Calculated properties

| Crystal | Symmetry | Case | Theory | Remark | log10 D<sub>d</sub> ∥ b (defect diffusivity in cm²/s, T = 300 °C) |
|---|---|---|---|---|---|
| ScSi | Cmcm | Sc_Si-V_Si pair | RPBE + transition-state theory with r2SCAN vibrations | the same calculation in r2SCAN missed its lab check on diffusion in compounds | -29.9 |